compound & case & theory & remark & E$_{vac}$ − E$_{VBM}$ [eV] \\
\hline
ZrSnSe4 & sheet, +6% biaxial strain in its plane & r2SCAN & - & 6.47 \\
InSe & sheet, +1.2% biaxial strain in its plane & rSCAN & - & 6.22 \\
ordered W$_{0.5}$Mo$_{0.5}$VO$_5$ & free-standing 2D crystal, in-plane strain: +0.5%, biaxial & rev-vdW-DF2 & - & 5.78 \\
BiBrInP & free-standing 2D crystal, in-plane strain: +4%, biaxial & LDA & doubtful & 5.38 \\
GeS & free-standing 2D crystal, in-plane strain: -0.5%, biaxial & PBE & - & 5.00 \\
ordered Mo$_{0.25}$W$_{0.75}$Se$_{1.5}$Te$_{0.5}$ & free-standing 2D crystal & PBE & doubtful & 4.77 \\
SSe$_5$Sn$_2$Zr & free-standing 2D crystal, lattice parameters set to TiSn$_2$SSe$_5$ values & PBEsol & doubtful & 5.65 \\
ordered W$_{0.5}$Mo$_{0.5}$S$_2$ & free-standing 2D crystal & revPBE & - & 5.76 \\
MoSeTe & free-standing 2D crystal & r2SCAN & doubtful & 5.74 \\
CuAlI4 & sheet, +0.5% biaxial strain in its plane & PBE & - & 4.80 \\
Cl$_2$Hg & free-standing 2D crystal, lattice parameters set to CdCl$_2$ values & r2SCAN & - & 7.95 \\
BiSbSeTe$_2$ & free-standing 2D crystal & HSE06@PBE & doubtful & 5.39 \\